DFT results

low-density a-InGaZnO4 model with ρ = 5.24 g·cm⁻³, Zn atom (neighbours O at 1.85, 1.90 and 2.06 Å; nearest metal Ga at 2.97 Å; 6.06 Å from the defect) at an O vacancy (charge +1; the missing O was bonded to 2 In and 1 Ga; nearest metals In at 2.4 Å, In at 2.5 Å, Ga at 3.1 Å, Ga at 3.1 Å and In at 3.5 Å)
functional: LAK on r2SCAN geometries
remark: a learned potential made the glass; this form is never the stable one in HSE06
net s spin on the atom (in its PAW sphere): 0.015 electrons
net p spin on the atom (in its PAW sphere): 0.027 electrons
net d spin on the atom (in its PAW sphere): 0.018 electrons